{"formula": "the second intermediate in the aqueous cleavage of the Y-O bond of Y(OH)F(H2O)-OY(OH)2(H2O) (a cluster model of Y2O3) by HF", "case": "3 further explicit waters, etchant at 1 mol/L, a path on which the metal first binds the new group; at this point: with the bond whole and a new group other than water on the metal", "xc": "ωB97M-V/SMD//B3LYP-D4", "Y-O WBO (bond to leaving group)": 0.20, "intrinsic atomic orbital partial charge on the central yttrium atom [e]": 1.48, "IAO atomic charge on the departing O atom [e]": -0.67}
{"formula": "second intermediate in the cleavage of the Y–O bond of the Y2O3 cluster model YF2(H2O)-OY(OH)2(H2O) by HF2⁻ in aqueous solution", "case": "3 further explicit waters, etchant at 1 mol/L, a path on which the metal first binds the new group; at this point: with the bond whole and a new group other than water on the metal", "xc": "ωB97M-V/SMD//B3LYP-D4", "Y-O WBO (bond to leaving group)": 0.39, "intrinsic atomic orbital partial charge on the central yttrium atom [e]": 1.42, "IAO atomic charge on the departing O atom [e]": -0.87}
{"formula": "second transition state in the aqueous cleavage of the Y-O bond of Y(OH)2(H2O)-OSi(OH)3 (a cluster model of a silicate of Y) by HF", "case": "3 further explicit waters, etchant at 1 mol/L, a path on which the metal first binds the new group; at this point: 2 H transfers", "xc": "ωB97M-V/SMD//B3LYP-D4", "Y-O WBO (bond to leaving group)": 0.26, "intrinsic atomic orbital partial charge on the central yttrium atom [e]": 1.50, "IAO atomic charge on the departing O atom [e]": -0.89}
{"formula": "fourth transition state in the aqueous cleavage of the Y-O bond of YCl2(H2O)-OY(OH)2(H2O) (a cluster model of Y2O3) by H2O2 (keeping its O-O bond)", "case": "3 further explicit waters, etchant at 1 mol/L, a path on which the metal first binds the new group; at this point: Y-O breaks", "xc": "ωB97M-V/SMD//B3LYP-D4", "Y-O WBO (bond to leaving group)": 0.06, "intrinsic atomic orbital partial charge on the central yttrium atom [e]": 1.23, "IAO atomic charge on the departing O atom [e]": -0.69}